First-principles data

## SiO2/GaN structure with polar interfaces, Si atom (bonded to 4 O at 1.57 to 2.04 Å; 4.3 Å from the defect's centre; 2.5 Å into the amorphous SiO2 from the interface at the Ga face (0001) of GaN) at an O vacancy with added H (charge +3; 1.6 Å into the amorphous SiO2 from the interface at the Ga face (0001) of GaN) in a stack
HSE06 results
remark: one small model of the interface; atoms move off their sites; the passivant doesn't stay bonded at the defect
q_Si (IAO, ground state): 1.79 e

## SiO2 film on the Si(001) substrate in model 3, Si atom (bonded to 4 Si at 2.43 to 2.51 Å; 1.8 Å from the defect's centre; 3.4 Å into the Si from the interface) at a Si vacancy with added H (charge 0; spin moment 1 μB; 3.0 Å into the Si from the interface) in a stack
HSE06 results
remark: one small model of the interface; atoms move off their sites
q_Si (IAO, ground state): -0.10 e

## HfO2/SiO2 on Si0.75Ge0.25(001) strained to Si, Si atom (bonded to 1 H at 1.48 Å, 2 Si at 2.35 Å and 1 Ge at 2.39 Å; bonded to the added H; 1.6 Å into the Si0.75Ge0.25 from the Si0.75Ge0.25/SiO2 interface at the channel's upper face) at a Si vacancy with added 2 H (charge -1; spin moment 1 μB; 2.5 Å into the Si0.75Ge0.25 from the Si0.75Ge0.25/SiO2 interface at the channel's upper face) in a stack
HSE06 results
remark: one small model of the interface; the alloy is an ordered stand-in
q_Si (IAO, ground state): -0.06 e